{"compound": "α-Y₂Si₂O₇", "method": "DFT (r2SCAN)", "formation energy per atom [eV atom⁻¹]": -3.5}
{"compound": "La5SbSe4", "space_group": "I4/mmm", "method": "r2SCAN+rVV10", "net spin moment [μB/atom]": 0.0}
{"compound": "monoclinic Al₂SmLa₃", "space_group": "P2₁/m, monoclinic", "method": "DFT (r2SCAN)", "ρ [g/cm3]": 5.72, "energy above the lowest-energy combination of other phases [meV/atom]": 20, "electronic density of states at the Fermi level N(EF) [per eV per atom]": 0.74}
{"compound": "rhombohedral PuBaRb₂O₆", "space_group": "R3̄, rhombohedral", "method": "DFT (r2SCAN)", "atomic volume [Å³ per atom]": 19}
{"compound": "tetragonal HfSiCl", "space_group": "P4/nmm, tetragonal", "method": "r2SCAN+rVV10", "formation energy per atom [eV atom⁻¹]": -1.0}
{"compound": "trigonal SnCs₂F₆", "space_group": "P3̄m1, trigonal", "method": "HSEsol", "net spin moment [μB/atom]": 0.0}
{"compound": "tetragonal Fe₂U₃C₅", "space_group": "I4/mmm, tetragonal", "method": "DFT (r2SCAN)", "ρ [g/cm3]": 11.82, "energy above the lowest-energy combination of other phases [meV/atom]": 43, "E_coh per atom [eV atom⁻¹]": 6.54, "electronic density of states at the Fermi level N(EF) [per eV per atom]": 0.90}
{"compound": "trigonal Ni₂AgCl₇", "space_group": "P3̄, trigonal", "method": "DFT (r2SCAN)", "atomic volume [Å³ per atom]": 24}